Calculated properties

B3PW91 run on barium lithium orthosilicate (Li2BaSiO4) in I-42m, ε_biax = +1% in the (100) plane finished: onset of strong absorption (10 per μm) = 7.862 eV, reflectance at 589 nm = 6.558 %, refractive index at 589 nm = 1.688, extinction coefficient at 589 nm = 0.000, refractive index at 193 nm = 1.901, extinction coefficient at 193 nm = 0.000
r²SCAN run on NaIF6 in R-3m finished: onset of strong absorption (10 per μm) = 4.076 eV, reflectance at 589 nm = 6.681 %, refractive index at 589 nm = 1.697, extinction coefficient at 589 nm = 0.000, refractive index at 193 nm = 1.593, extinction coefficient at 193 nm = 0.000
r2SCAN+rVV10 run on Cs2HfBr5I in I4mm finished: onset of strong absorption (10 per μm) = 3.429 eV, reflectance at 589 nm = 12.09 %, refractive index at 589 nm = 2.066, extinction coefficient at 589 nm = 0.000, refractive index at 193 nm = 2.188, extinction coefficient at 193 nm = 0.490
HSE06 run on Lu1 N1 O2 Ti1 in Imma finished: onset of strong absorption (10 per μm) = 2.588 eV, reflectance at 589 nm = 25.80 %, refractive index at 589 nm = 3.051, extinction coefficient at 589 nm = 0.189, refractive index at 193 nm = 2.644, extinction coefficient at 193 nm = 1.129
revTPSS run on Hg1 S5 Se1 Zn5 in P3m1, uniaxial [0001] strain of -2.4% finished: onset of strong absorption (10 per μm) = 3.214 eV, reflectance at 589 nm = 22.08 %, refractive index at 589 nm = 2.762, extinction coefficient at 589 nm = 0.161, refractive index at 193 nm = 2.430, extinction coefficient at 193 nm = 1.839
GW (G0W0@HSE06) run on silver indium ditelluride (AgInTe2) in Pmc21 finished: onset of strong absorption (10 per μm) = 2.204 eV, reflectance at 589 nm = 27.84 %, refractive index at 589 nm = 3.175, extinction coefficient at 589 nm = 0.411, refractive index at 193 nm = 1.528, extinction coefficient at 193 nm = 2.209 [measured: AgInTe2 (chalcopyrite, I-42d): refractive index = 3.4]
r²SCAN run on Hg3 S3 Te1 Zn1 in Pm finished: onset of strong absorption (10 per μm) = 2.101 eV, reflectance at 589 nm = 26.02 %, refractive index at 589 nm = 2.999, extinction coefficient at 589 nm = 0.470, refractive index at 193 nm = 2.279, extinction coefficient at 193 nm = 1.730
GW (G0W0@r2SCAN) run on cubic dipotassium hexachlororhenate (remark: not the ground state) finished: onset of strong absorption (10 per μm) = 5.340 eV, reflectance at 589 nm = 8.055 %, refractive index at 589 nm = 1.792, extinction coefficient at 589 nm = 0.000, refractive index at 193 nm = 1.709, extinction coefficient at 193 nm = 0.371
HSE06 run on Bi1 Li3 O4 in I-43m, using the Li3NbO4 cell parameters finished: onset of strong absorption (10 per μm) = 3.822 eV, reflectance at 589 nm = 10.94 %, refractive index at 589 nm = 1.988, extinction coefficient at 589 nm = 0.000, refractive index at 193 nm = 1.839, extinction coefficient at 193 nm = 0.487
M05 run on In1 Sb1 Se1 Te2 in R3m finished: onset of strong absorption (10 per μm) = 2.038 eV, reflectance at 589 nm = 45.83 %, refractive index at 589 nm = 5.130, extinction coefficient at 589 nm = 0.551, refractive index at 193 nm = 1.021, extinction coefficient at 193 nm = 1.996
TASK run on Ge3 Se3 Sn1 Te1 in Amm2 finished: onset of strong absorption (10 per μm) = 1.088 eV, reflectance at 589 nm = 60.08 %, refractive index at 589 nm = 5.504, extinction coefficient at 589 nm = 3.584, refractive index at 193 nm = 0.945, extinction coefficient at 193 nm = 1.862
HSE06 run on Ca1 Na1 Sb1 in F-43m finished: onset of strong absorption (10 per μm) = 2.652 eV, reflectance at 589 nm = 23.49 %, refractive index at 589 nm = 2.881, extinction coefficient at 589 nm = 0.000, refractive index at 193 nm = 0.628, extinction coefficient at 193 nm = 1.968
HSE06 run on Cr2 Mo1 S2 Se4 in P3m1 finished: onset of strong absorption (10 per μm) = 1.556 eV, reflectance at 589 nm = 41.61 %, refractive index at 589 nm = 4.215, extinction coefficient at 589 nm = 1.297, refractive index at 193 nm = 1.343, extinction coefficient at 193 nm = 2.129
SOGGA run on Cd1 Mg1 Te2 in Amm2, uniaxial [010] strain of +1% finished: onset of strong absorption (10 per μm) = 2.501 eV, reflectance at 589 nm = 27.43 %, refractive index at 589 nm = 3.188, extinction coefficient at 589 nm = 0.183, refractive index at 193 nm = 1.131, extinction coefficient at 193 nm = 2.452
HSE06 run on Cd1 N3 Ta1 Zn1 in Cm finished: onset of strong absorption (10 per μm) = 3.952 eV, reflectance at 589 nm = 19.03 %, refractive index at 589 nm = 2.547, extinction coefficient at 589 nm = 0.000, refractive index at 193 nm = 2.678, extinction coefficient at 193 nm = 1.480
r²SCAN run on Cr1 O8 Si1 Y2 in I-4 finished: onset of strong absorption (10 per μm) = 2.085 eV, reflectance at 589 nm = 21.02 %, refractive index at 589 nm = 2.587, extinction coefficient at 589 nm = 0.485, refractive index at 193 nm = 2.264, extinction coefficient at 193 nm = 0.559
TASK run on F1 H1 Zn1 in Pmn21, using the MgHF cell parameters finished: onset of strong absorption (10 per μm) = 4.497 eV, reflectance at 589 nm = 8.734 %, refractive index at 589 nm = 1.839, extinction coefficient at 589 nm = 0.000, refractive index at 193 nm = 1.354, extinction coefficient at 193 nm = 0.588
r²SCAN run on Ca2 N3 P1 in Cmce finished: onset of strong absorption (10 per μm) = 3.909 eV, reflectance at 589 nm = 15.28 %, refractive index at 589 nm = 2.283, extinction coefficient at 589 nm = 0.000, refractive index at 193 nm = 2.423, extinction coefficient at 193 nm = 0.928
HSE06 run on copper(I) gallium oxide (CuGaO2) in Pna21, uniaxial [001] strain of -1.6% finished: onset of strong absorption (10 per μm) = 2.779 eV, reflectance at 589 nm = 15.69 %, refractive index at 589 nm = 2.262, extinction coefficient at 589 nm = 0.303, refractive index at 193 nm = 1.919, extinction coefficient at 193 nm = 0.713
HLE16 run on carbon bisulfide (CS2) in Cmce, -2.4% biaxial strain in (001), no Poisson relaxation finished: onset of strong absorption (10 per μm) = 3.696 eV, reflectance at 589 nm = 13.09 %, refractive index at 589 nm = 2.134, extinction coefficient at 589 nm = 0.000, refractive index at 193 nm = 1.035, extinction coefficient at 193 nm = 0.007
PBEsol run on Ag1 Ca2 Cu1 F2 S2 in P-4m2, using the Sr2AgCuS2F2 cell parameters finished: onset of strong absorption (10 per μm) = 2.983 eV, reflectance at 589 nm = 21.06 %, refractive index at 589 nm = 2.667, extinction coefficient at 589 nm = 0.261, refractive index at 193 nm = 2.031, extinction coefficient at 193 nm = 1.502
r2SCAN-L run on As3 Ga7 P2 Sb2 in Cm, at 2 gigapascals finished: onset of strong absorption (10 per μm) = 2.023 eV, reflectance at 589 nm = 40.64 %, refractive index at 589 nm = 4.427, extinction coefficient at 589 nm = 0.616, refractive index at 193 nm = 1.089, extinction coefficient at 193 nm = 2.604
PBEsol run on As4 S8 Sn1 in F-43m, at 4.5 gigapascals finished: onset of strong absorption (10 per μm) = 1.518 eV, reflectance at 589 nm = 39.01 %, refractive index at 589 nm = 4.262, extinction coefficient at 589 nm = 0.514, refractive index at 193 nm = 1.234, extinction coefficient at 193 nm = 2.255
MS1 run on YLuN2 in P-3m1, at 4 GPa finished: onset of strong absorption (10 per μm) = 1.130 eV, reflectance at 589 nm = 26.41 %, refractive index at 589 nm = 2.838, refractive index at 193 nm = 2.447, extinction coefficient at 193 nm = 1.071